Calculated properties

the gas-phase oxidative addition IrCp(CO) + NH3 → IrH(NH2)Cp(CO) / ωB97X-D3(BJ) / Ir Hirshfeld charge (product) 0.18 e
the gas-phase oxidative addition Ir(MeCp) + CH3OH → IrH(CH3O)(MeCp) / ωB97X-D3(BJ) / Ir Hirshfeld charge (product) 0.17 e
gas-phase oxidative addition Ir(acac)(cod) + NH3 → IrH(acac)(NH2)(cod), acac: acetylacetonate, cod: 1,5-cyclooctadiene / ωB97X-D3(BJ) (remark: a species has a lower, rearranged form) / Ir Hirshfeld charge (product) 0.32 e
gas-phase oxidative addition of SiH4 to Ir(acac)(CO)2 to give IrH(SiH3)(acac)(CO)2, acac: acetylacetonate / ωB97X-D3(BJ) / Ir Hirshfeld charge (product) 0.13 e
oxidative addition reaction IrCl(CO)2 + SiH2Cl2 → Ir(SiH2Cl)Cl2(CO)2 in the gas phase / ωB97X-D3(BJ) / Ir Hirshfeld charge (product) 0.15 e
the gas-phase oxidative addition IrCp + SiH2Cl2 → IrH(SiHCl2)Cp / ωB97X-D3(BJ) / Ir Hirshfeld charge (product) -0.01 e